Simulation summary

Task: estimate the r2SCAN result for a B atom occupying a Mg lattice site paired with a N atom occupying an O lattice site (BMg–NO) in rock-salt magnesium oxide (charge -2, atom: Mg with 5 O at 2.06 to 2.15 Å, 1 N at 2.17 Å and 1 B at 2.51 Å, 2.2 Å from the defect).
Answer: Bader charge of Mg (ground state) 1.66 e and change in the Bader charge of Mg (from the perfect crystal) -0.01 e

Task: estimate the r2SCAN result for a Mg atom occupying a Hf lattice site paired with an Y atom occupying a Zr lattice site (MgHf–YZr) in HZO (Pc, No. 7) (polar orthorhombic phase, Hf and Zr in alternate (001) planes, charge -1, atom: Mg with 6 O at 1.99 to 2.22 Å, part of the defect).
Answer: Bader charge of Mg (ground state) 1.70 e

Task: estimate the r2SCAN result for a Mg atom occupying a Cu lattice site paired with the Cu vacancy (MgCu–VCu) in cuprite cuprous oxide (charge 0, atom: Mg with 4 O at 1.99 to 2.00 Å, part of the defect).
Answer: Bader charge of Mg (ground state) 1.68 e

Task: estimate the r2SCAN result for an extra Mg atom in amorphous Pd80Si20 (relaxed from the largest voids, mean over sites) (remark: a learned potential made the glass).
Answer: Bader charge of Mg (at the easiest hop's saddle) 1.60 e, Bader volume of Mg (at the easiest hop's saddle) 5.4 Å³, magnetic moment of Mg (at the easiest hop's saddle) 0 μB and distance from Mg to its nearest atom (at the easiest hop's saddle) 2.49 Å

Task: estimate the r2SCAN result for Mg substituted at the W position in non-crystalline Ru46W28N26 (averaged over the different sites) (remark: a learned potential made the glass).
Answer: Bader charge of Mg 1.67 e, Bader volume of Mg 5.0 Å³, magnetic moment of Mg 0 μB and distance from Mg to its nearest atom 2.05 Å